bare Al(111), surface Al atom (bonded to 8 Al, and to Sn of the adsorbate; 0.1 Å above the adsorbate-free surface's top heavy atom; one of 2 alike) beside reacted Sn(NMe2)4 (split into C6H18N3Sn (on Al) and C2H6N (on Al)), coverage 0.91 per nm² | r2SCAN+rVV10 (remark: other products may be lower) | smallest bond length d(Al–Al): 2.77 Å | largest bond length d(Al–Al): 2.99 Å | surface–adsorbate Al–Sn bond length: 2.77 Å